{"formula": "Cd5ZnS6", "sg": "P3m1, no. 156", "case": "-1% biaxial strain in the (0001) plane", "xc": "DFT-PBEsol", "lattice constant a [Å]": 4.018, "lattice constant c [Å]": 20.17, "density [g/cm³]": 4.828, "mean distance to the nearest neighbour [Å]": 2.461, "shortest distance from S to its first shell of neighbours [Å]": 2.319, "longest distance from S to its first shell of neighbours [Å]": 2.519}